Simulation summary

We ran GGA-PBEsol on CoNi3Si8 [Pm-3m] (-0.75% biaxial strain in the (001) plane) (remark: doubtful) and found that its density of states within about 0.4 eV of the Fermi energy is 0.168 states/eV per atom.
We ran GGA-PBE on an ultrathin sheet of GaSe (+1.2% biaxial strain in its plane) (remark: without LO-TO splitting) and found that its maximum zone-center phonon frequency (no LO-TO splitting) is 295 1/cm.
When Ba2ZrSnO6 [Fm-3m] (at 6 GPa) is calculated with MACE-MPA-0 (machine-learned potential) (remark: without LO-TO splitting), the maximum zone-center phonon frequency (no LO-TO splitting) is 768 1/cm.
When In2AlN3 [Cm] is calculated with MACE-MPA-0 (machine-learned potential), the volume is 14.1 Å^3/atom.